compound; symmetry; system; theory; remark; result; measured
CdAl4P4Se; #160; -; HSE06+SOC; -; "intrinsic a-axis thermopower at 900 K -618 μV/K; Seebeck coefficient along c at zero doping and T = 900 K -1173 μV/K"; -
ordered In0.25Ga0.75N; #156; -; HSE06+SOC; -; "intrinsic a-axis thermopower at 900 K -668 μV/K; Seebeck coefficient along c at zero doping and T = 900 K -1067 μV/K"; -
Ta3FeN; #63; -; r2SCAN+SOC; -; "magnetocrystalline anisotropy constant 1.73 MJ/m³; E_MAE 0.74 meV per magnetic atom"; -
Ag2HgGeTeS3; #8; -; r2SCAN+rVV10; -; "S a-axis RMS displacement at 298 K 0.136 angstrom; square root of the b-axis mean-square displacement of S at 298 K 0.142 angstrom; rms displacement of S along c at 298 K 0.130 angstrom"; -
HgIrBr6; #12; -; r2SCAN+rVV10; -; unsigned on-site spin magnetic moment (Ir, w/ SOC) 0.04 μB; -
Li3MnO2F2; #65; -; r2SCAN+SOC; -; manganese orbital moment m_orb for S ∥ a -0.001 μB; -
chalcopyrite CuInS2; -; S_In; HSE; -; "E(+/0) - E_VBM 0.26 eV; E_CBM - E(+/0) 0.93 eV; E(0/−) - E_VBM 0.50 eV; E_CBM - E(0/−) 0.69 eV"; -
Ni(001) on TiO2(110) (rutile structure); -; -; r2SCAN+rVV10; this method failed a lab check: a work of adhesion's change between two substrates; "separation work 1.44 J m-2; work of adhesion (capped at twice the metal surface energy) 1.44 J m-2; contact angle (CA) 120 deg"; Ni on TiO2: work of adhesion = 1.76 J/m² (liquid metal, sessile drop)
CaMn(SO4)2; #12; -; r2SCAN+SOC; -; magnetocrystalline anisotropy constant 0.024 MJ/m³; -
BiCuPtS3; #19; electrons; r2SCAN+SOC; The undoped crystal's own electrons and holes change the coefficient by 10 μV/K or more up to 10¹⁹ per cm³ at 600 K and up to 10²⁰ at 900 K, and the second set's often at heavier doping and lower temperature too. Those values hang on the gap, and on giving electrons and holes the same relaxation time. r2SCAN usually makes a gap too narrow; "largest ratio of power factor to scattering time at 300 K 6.9 ×10¹⁰ W/(m K² s); largest ratio of power factor to scattering time at 600 K 16 ×10¹⁰ W/(m K² s); largest ratio of power factor to scattering time at 900 K 22 ×10¹⁰ W/(m K² s)"; -
AcPdPt2Ga2; #164; -; r²SCAN; -; "electric field gradient (EFG) Vzz at palladium nuclei 0.83 ×10²¹ V/m²; Pd NQCC (absolute value) 13.2 MHz; highest zero-field quadrupole resonance frequency of the Pd nuclei 3.95 MHz"; -
Cs4Pr6OsI13; #12; -; r2SCAN+rVV10; -; heat of formation -1.54 eV/atom; -
tetragonal BiOCl; -; S_Cl; r2SCAN+rVV10 with HSE06 band edges; further charges may be stable; "E(3+/+) - E_VBM 1.06 eV; E_CBM - E(3+/+) 2.52 eV"; -
tetragonal SrHfO3; I4/mcm; interstitial O, in the growth that favours it most; r2SCAN with HSE06 band edges; The perfect crystal gains by a distortion that a defect or a carrier set off in another calculation, so it is probably unstable at 0 K, and these numbers are for the undistorted form; formation energy ΔEf with the Fermi level at the center of the bandgap 1.12 eV; -
ZrAu4; #87; 197Au Mössbauer spectrum; r²SCAN; -; "electric quadrupole splitting at the gold nucleus -0.57 mm/s; electric field gradient (EFG) Vzz at gold nuclei -5.38 ×10²¹ V/m²; quadrupole asymmetry parameter for gold 0.03"; -
AgMo(SO4)2; #12; -; r2SCAN+U; -; "calculated rate of change of the minimum vertical gap with the natural logarithm of volume 0.63 eV; logarithmic derivative of the magnetic moment with respect to volume 0.00; bulk modulus under hydrostatic loading 31.3 GPa"; -